PBEsol predicts that rhombohedral Nb₂Zr₂SrBa₂O₁₂ (R-3m) (remark: doubtful: the cell and its end members may not have kept one structure) has a mixing enthalpy with respect to R-3m Sr₃Zr₂Nb₂O₁₂ and R-3m Ba₃Zr₂Nb₂O₁₂ of -1.564 meV atom⁻¹.